Computed values

According to transition-state theory on optB88-vdW//r²SCAN+rVV10, acetylacetone (enol) adsorbed on a-SiO₂ (4.1 OH/nm²) (1.45 nm² cell, gas at 10 Pa) (remark: not checked against measurements; one patch of a glass that a learned potential made; the slab has a lower form) has a log₁₀ of the equilibrium fractional surface coverage of the undissociated molecule at 250 °C, reactions excluded of -1.9.